{"formula": "PdZnZr2(1 1 0)", "sg": "P4/mmm, no. 123", "case": "7.1 Å film", "xc": "PBE", "remark": "doubtful: it includes the strain energy of another functional's geometry", "surface energy [J/m²]": 1.6}
{"formula": "C2NbTi(1 1 0)", "sg": "P4/mmm, no. 123", "case": "4.4 Å film", "xc": "PBE", "remark": "doubtful: it includes the strain energy of another functional's geometry", "surface energy [J/m²]": 1.7}
{"formula": "NiFe", "sg": "R-3m", "case": "(10-10) surface, 5.7 Å film", "xc": "PBEsol", "surface energy [J/m²]": 2.7}
{"formula": "GeSiO4", "sg": "Pmn21", "case": "(100) surface, 5.6 Å film", "xc": "PBE", "remark": "doubtful: it includes the strain energy of another functional's geometry", "surface energy [J/m²]": 0.9}
{"formula": "AgAsSr(11-20)", "sg": "P63/mmc, no. 194", "case": "4.4 Å film", "xc": "PET-OMat-S (machine-learned potential)", "surface energy [J/m²]": 0.7}
{"formula": "α2-AlTi3(0001)", "case": "4.6 Å film", "xc": "WC", "remark": "doubtful: it includes the strain energy of another functional's geometry", "surface energy [J/m²]": 2.1}
{"formula": "CoSiV(1 1 0)", "sg": "F-43m, no. 216", "case": "9.6 Å film", "xc": "r²SCAN", "surface energy [J/m²]": 3.0}
{"formula": "Cd3S2Se3Zn2(0 1 0)", "sg": "Cm, no. 8", "case": "8.3 Å film", "xc": "Stillinger-Weber (force field)", "surface energy [J/m²]": 0.9}
{"formula": "face-centered cubic Ag(0 0 1)", "case": "8.1 Å film", "measured": "Ag (Fm-3m): mean surface energy 1.086 J/m²", "xc": "SCC-DFTB (tight binding)", "surface energy [J/m²]": 1.2}
{"formula": "CoFe", "sg": "Pm-3m", "case": "(110) surface, 7.8 Å film", "xc": "PET-OMat-S (machine-learned potential)", "surface energy [J/m²]": 2.3}
{"formula": "NaCdSb", "sg": "Pnma", "case": "(010) surface, 9.4 Å film", "xc": "r²SCAN", "surface energy [J/m²]": 0.4}
{"formula": "L12 Pt3Zn", "sg": "Pm-3m", "case": "(111) surface, 8.9 Å film", "xc": "PBEsol", "surface energy [J/m²]": 1.7}
{"formula": "rock-salt CNb(1 1 0)", "case": "9.4 Å film", "measured": "CNb (Fm-3m): mean surface energy 2.35 J/m²", "xc": "SevenNet-l3i5 (machine-learned potential)", "surface energy [J/m²]": 2.4}
{"formula": "B2 PdCu", "sg": "Pm-3m", "case": "(110) surface, 14.7 Å film", "xc": "PBEsol", "surface energy [J/m²]": 1.8}
{"formula": "fcc Ni(1 1 0)", "case": "3.7 Å film", "measured": "Ni (Fm-3m): mean surface energy 1.81 J/m² (solid at melting point)", "xc": "PBEsol", "surface energy [J/m²]": 2.7}
{"formula": "Al3AsP2(11-20)", "sg": "P3m1, no. 156", "case": "9.8 Å film", "xc": "TPSS", "remark": "doubtful: it includes the strain energy of another functional's geometry", "surface energy [J/m²]": 0.8}